DFT results

Task: estimate the band alignment in G0W0 (on r2SCAN's bands) result for the (0 0 1) surface of RbLiO (P4/nmm, tetragonal).
Answer: quasiparticle ionisation energy (IE) from G_0W_0 2.65 eV and E_vac − E_CBM (G_0W_0) -1.47 eV